* orthorhombic SnGe (Fmmm), neutral interstitial C atom, biaxially strained by +3% in the (001) plane, supercell of 36 atoms, tin-rich: DFT (PBE) formation energy 2.11 eV
* Ti₂AlC MAX phase (P6₃/mmc), neutral Al monovacancy, 32-atom supercell, referenced to the pure elements: SevenNet-l3i5 (machine-learned potential) formation energy 2.35 eV
* orthorhombic Ti₂SiGe (Pmmm), neutral Ge monovacancy, 32-atom supercell, referenced to the pure elements: DFT (PBE) formation energy 2.02 eV
* Ti2TaAl5 (P4/mmm), neutral Ta vacancy, 32-atom cell, from the pure elements: PET-OMAD-S (machine-learned potential) formation energy 1.34 eV
* Cu (Fm-3m), neutral H interstitial, 27-atom cell, from the pure elements: DFT (PBEsol) formation energy 0.33 eV
* monoclinic Cu₂InAlO₄ (C2/m), neutral interstitial H atom, biaxially strained by -0.5% in the (001) plane (ordered-cell indices), supercell of 32 atoms, chemical potentials of the pure elements: DFT (r2SCAN) (remark: doubtful: it includes the strain energy of another functional's geometry) formation energy 0.75 eV
* tetragonal Zr₂Ge₂SeS (P4mm), neutral Ge-on-Zr antisite defect (next to 4 Ge, 4 S and 1 Se), 24-atom supercell, referenced to the pure elements: PET-MAD-S 1.6 (machine-learned potential) formation energy 4.41 eV
* PtGe2 (Pnnm), neutral Pt interstitial, 24-atom cell, Pt-rich: DFT (PBEsol) formation energy 1.15 eV
* W3MoS4Se4 (Pmm2), neutral Se-on-W antisite (site 3 of 3), 24-atom cell, from the pure elements: DFT-LDA (remark: doubtful: it includes the strain energy of another functional's geometry) formation energy 5.14 eV
* YSc2N3 (P-3m1), neutral Y-on-Sc antisite (site 2 of 3), 36-atom cell, from the pure elements: PET-OMat-S (machine-learned potential) formation energy 0.59 eV
* CdZn3S2Se2 (P3m1), neutral Cd vacancy, 32-atom cell, from the pure elements: PBE+D3(BJ) (remark: doubtful: it includes the strain energy of another functional's geometry) formation energy 3.61 eV
* cubic Ni₇Ag (Fm3̄m), neutral Ni monovacancy (next to 2 Ag and 10 Ni), 32-atom simulation cell, Ni-rich chemical potentials: DFT (r2SCAN) formation energy 1.15 eV